Q: What does DFT-HSE06 give for Al2Mg3Se6 (space group R3)?
A: The lattice thermal conductivity along the a axis at 300 K from the Boltzmann transport equation with HSE06 is 4.46 W/m-K, the b-axis lattice thermal conductivity at 300 K (HSE06, phonon BTE) is 4.46 W/m-K, the lattice thermal conductivity along the c axis at 300 K (BTE, HSE06) is 4.55 W/m-K, the phonon MFP at 50% of cumulative κ_L at 300 K from the HSE06 Boltzmann transport equation is 84.7 nm, the Tr(κ_L)/3 of the isotope-pure crystal at 300 K from the phonon Boltzmann equation with HSE06 is 4.58 W/m-K and the 4ph share of the total scattering rate of heat-carrying phonons at 300 K (HSE06 phonon BTE) is 8.5 %.

Task: estimate the DFT-r2SCAN result for a (001)-oriented HgAg2GeTeSe3 surface (space group Cm).
Answer: surface energy σ 0.23 J/m2

Q: What does r2SCANh give for CuFeO3 (space group R-3)?
A: The max. atomic moment is 3.82 μB and the μ_0M_s is 0.73 T.

Q: What does DFT-r2SCAN give for a (117)-oriented PdTa2 surface (space group Fmmm)?
A: The surface energy σ is 2.46 J/m2.

Q: What does r2SCAN's bands fitted to HSE06's (with spin-orbit coupling) give for TlLaTe4 (space group P4/nbm)?
A: The E_g used (HSE06+SOC) is 0.72 eV.

Task: estimate the DFT-r2SCAN result for B2 ZnLu.
Answer: ΔH_f -0.38 eV per atom

Task: estimate the DFT-HSE06 result for Sc3IrO6 (space group R-3).
Answer: net magnetic moment μ 0.00 Bohr magnetons per atom

Task: estimate the DFT-r2SCAN result for type-I clathrate Ba4Si23.
Answer: K_0 81 GPa
When it is measured, the bulk modulus is 67 GPa (Type I clathrate, neutron diffraction).

Q: What does DFT-r2SCAN give for a (001)-oriented PdNi7Si8 surface (space group P-1) (NM calculation)?
A: The workfunction is 4.79 eV.

Q: What does DFT-r2SCAN give for RuCeC2 (space group Cmcm)?
A: The shear modulus is 92 GPa and the tensile modulus is 236 GPa.

Task: estimate the G₀W₀@r2SCAN result for Ta2CdO6 (space group Pbcn).
Answer: calculated difference between the direct and fundamental G0W0 band gaps without excitonic effects 0.00 eV

Q: What does DFT-r2SCAN give for a (112)-oriented Sn2CuNiLa surface (space group P4/nmm) (NM calculation)?
A: The surface energy σ is 1.08 J/m2.

Task: estimate the DFT-r2SCAN result for CeNi4Zn8 (space group I4/mmm).
Answer: shear modulus 40 GPa and tensile modulus 108 GPa

Q: What does DFT-HSE06 give for GaZnON (space group Pmc2_1)?
A: The ΔH_f is -0.98 eV per atom.

Q: What does DFT-r2SCAN give for Co2SmGe2 (space group I4/mmm)?
A: The ΔH_f is -0.56 eV per atom.

Task: estimate the strained cells' levels (r2SCAN, without spin-orbit coupling) result for ordered Mg0.5Zn0.5S (space group Pna2_1) (temperature: 300, bands: hse06, carriers: holes, doping: 19).
Answer: valence-band deformation potential 2.0 eV

Task: estimate the DFT-r2SCAN result for Ba3Ge2N2 (space group P2_1/m).
Answer: photon-energy span of the hyperbolic band 0.62 eV, C*_ab 4, perceptual lightness L* 65, a* (CIE 1976 L*a*b*) -1, CIE 1976 colour parameter b* 4 and minimum plasma frequency over polarization directions 0.40 eV

Q: What does DFT-r2SCAN give for Ta4C3 (space group R3m)?
A: The density ρ is 14.67 g/cm³, the signed distance to the hull of all other phases (positive above) is 59 meV per atom, the cohesive energy (E_coh) is 8.42 eV per atom and the Fermi-level density of states is 0.19 per eV per atom.

Task: estimate the HSE06 with spin-orbit coupling where it matters, at 300 K result for Ti4BaO9 (space group Pmmn).
Answer: hole density-of-states effective mass (HSE06) 8.14 mₑ

Task: estimate the DFT-r2SCAN result for alpha-Ta5Si3.
Answer: shear modulus 125 GPa and tensile modulus 316 GPa

Q: What does AMSET in r2SCAN with spin-orbit coupling give for ZrNbO4F (space group P2221) (temperature: 300, carriers: electrons, doping: 19)?
A: The electron mobility at 300 K (AMSET) is 10 cm2/V·s, the AMSET thermopower at n = 10¹⁹ cm⁻³ and T = 300 K is -400 μV K⁻¹ and the peak n-type thermoelectric power factor S²σ at 300 K from AMSET is 10.9 μW/(cm K²).

Task: estimate the DFT-r2SCAN result for Zn2TiON2 (space group P21).
Answer: ΔH_f -1.27 eV per atom

Q: What does DFT-r2SCAN give for LuYO2(O2) (space group Cm)?
A: The average sound velocity v_m is 3.40 km/s, the maximum sound velocity over all directions is 6.77 km/s, the speed of the slowest acoustic mode in its slowest direction is 2.15 km/s, the polycrystalline acoustic impedance is 43.2 MRayl and the minimum lattice thermal conductivity at 300 K (Cahill model) is 1.07 W/m-K.

Q: What does DFT-r2SCAN give for Ru3Al2B2 (space group Cmmm)?
A: The shear modulus is 116 GPa and the tensile modulus is 303 GPa.

Task: estimate the r2SCAN+rVV10 result for a (100)-oriented Y2PbTe4 surface (space group C2/m) (remark: may be polar).
Answer: surface energy σ 0.61 J/m2

Q: What does r2SCAN+D4 give for Bi10Se3 (space group R-3m)?
A: The ΔH_f is -0.15 eV per atom.

Q: What does DFT-HSE06 give for ZrLi11As5 (space group Cm)?
A: The calculated minimum direct energy gap is 1.60 eV and the calculated electronic band gap E_g with SOC included is 1.29 eV.

Q: What does r2SCAN+rVV10 give for Pd2Se (space group Pnma)?
A: The shear modulus is 20 GPa and the tensile modulus is 58 GPa.

Q: What does G0W0 with spin-orbit coupling give for CdMg2S3 (space group Fdd2)?
A: The calculated band gap is 4.27 eV.

Q: What does Boltzmann equation in PET-OMat, on a structure that the potential relaxed and DFT didn't give for Sn4Cu3SrO12 (space group Im-3) (temperature: 300) (remark: without scattering by spins)?
A: The max/min LTC anisotropy at 300 K (MLIP-BTE) is 1.00.

Task: estimate the DFT-r2SCAN result for Co2Tb3Ge3 (space group Cmcm).
Answer: K_0 98 GPa

Q: What does DFT-r2SCAN give for HgCu2Tm2 (space group P4/mbm)?
A: The density ρ is 11.28 g/cm³, the signed distance to the hull of all other phases (positive above) is 14 meV per atom and the Fermi-level density of states is 0.74 per eV per atom.